We ran DFT-HSE06 on Co at an interstitial site (Co_i) in ordered Hf0.5Zr0.5O2 in Pc (ordered alloy, at the energy minimum of the migration path) (remark: a rival form or path lies close; the supercell may bias an open shell's anisotropy; not checked against measurements) and found that its lowest eigenvalue of the elastic dipole tensor in charge state +3, with the Fermi level at the VBM (positive for lattice expansion) is 11.4 eV, its middle eigenvalue of the elastic dipole tensor, charge state +3, E_F at the valence band maximum (positive for lattice expansion) is 15.6 eV and its largest principal value of the elastic dipole tensor in charge state +3 with the Fermi level at the VBM (positive for lattice expansion) is 37.3 eV.